Simulation summary

monoclinic Sr3B2S6 in No. 15, S_B
functional: DD-RSH-CAM
transition level above valence band (+1/-1): 1.84 eV
transition level below conduction band (+1/-1): 2.39 eV
transition level above valence band (-1/-3): 3.29 eV
transition level below conduction band (-1/-3): 0.94 eV

ScZrIn in P63/mmc, (10-10) surface, ending in ScIn over 2 Zr
functional: DFT (r2SCAN)
work function: 3.65 eV

tetragonal Zn3BeSe4 in No. 121, F_Se
functional: hybrid DFT (HSE06)
transition level above valence band (+1/-1): 2.05 eV
transition level below conduction band (+1/-1): 0.93 eV

monoclinic HfO2 in P21/c, W on Hf's site next to interstitial O
functional: DFT (r2SCAN)
remark: W_Hf–O_i(-2) is lower with its parts further apart; the host may rearrange around W_Hf–O_i(-3)
transition level above valence band (-2/-3): 3.94 eV

orthorhombic ZnGa2O4 in No. 74, Zn_Ga, Wyckoff position 4e (0, 0.25, 0.63), at the chemical potential limit most favorable to the defect
functional: r²SCAN with HSE06 band edges
remark: further charges may be stable
formation energy with Fermi level at valence band top (charge 0): 1.43 eV
formation energy with Fermi level at valence band top (charge -1): 2.30 eV

hexagonal Nb3Te4 in No. 176, (21-30)-oriented surface, terminated by a half-occupied layer of Te, with Nb, Te, Nb, Nb, Te, a half-occupied layer of Te, a half-occupied layer of Te, Te, Nb and Nb beneath
functional: r²SCAN+rVV10
work function: 4.36 eV

orthorhombic CrN in No. 63, (111)-oriented surface, terminated by a half-occupied layer of Cr, with N beneath, from the bulk band edges
functional: DFT (r2SCAN)
electron affinity: 3.49 eV

alpha-NdB3O6, Vac_O, 8f site at (0.11, 0.11, 0.71)
functional: r²SCAN with HSE06 band edges
zero phonon line (hole capture at charge -1): 6.12 eV
relaxation energy (hole capture at charge -1): 2.08 eV
mean phonon energy (hole capture at charge -1): 82 meV
lower bound on the Huang Rhys factor (hole capture at charge -1): 25.4
classical barrier to nonradiative capture (hole capture at charge -1): 1.96 eV
emission peak if radiative (hole capture at charge -1): 4.04 eV

orthorhombic Ti2GeSi3 in No. 20, dilute solid solution of ruthenium
functional: DFT (r2SCAN)
remark: it replaces Ti; with a chemical potential of -1.54 eV for the replaced atom
heat of solution from its element: -0.87 eV

orthorhombic CaLaZn3 in No. 63, (110)-oriented surface, La-terminated, with Ca beneath
functional: DFT (r2SCAN)
work function: 2.61 eV

monoclinic Ba2Sn3O8 in No. 12, O_i, in the growth environment that most promotes this defect
functional: r²SCAN with HSE06 band edges
formation energy with Fermi level in mid gap: 1.91 eV

cubic Sc2O3 in No. 206, F_O-Vac_Sc pair
functional: hybrid DFT (HSE06)
remark: shallow levels aren't counted
lowest stable charge: -2 e

β-Si3N4 in P63/m, C on Si's site next to a vacancy of Si
functional: hybrid DFT (HSE06)
remark: C_Si–v_Si(+1) can rearrange into a lower defect; the host may rearrange around C_Si–v_Si(+1); C_Si–v_Si can rearrange into a lower defect; v_Si can rearrange into a lower defect
binding energy (positive if they attract) (C_Si(+1) + v_Si(0) → C_Si–v_Si(+1)): 2.77 eV

tetragonal Ca10Bi4O3 in No. 139, (101)-oriented surface, terminated by a half-occupied layer of CaO, with Ca, CaO and Ca beneath
functional: r²SCAN+rVV10
work function: 3.03 eV

orthorhombic Ca3MgO4 in No. 47, (001)-oriented surface, terminated by a half-occupied layer of CaO, with Ca beneath, from the bulk band edges
functional: hybrid DFT (HSE06)
electron affinity: -0.70 eV

LaNiIn in P-62m, neutral Ni vacancy, site 2d at 1/3 2/3 0.5, Ni-rich
functional: DFT (r2SCAN)
formation energy: 0.48 eV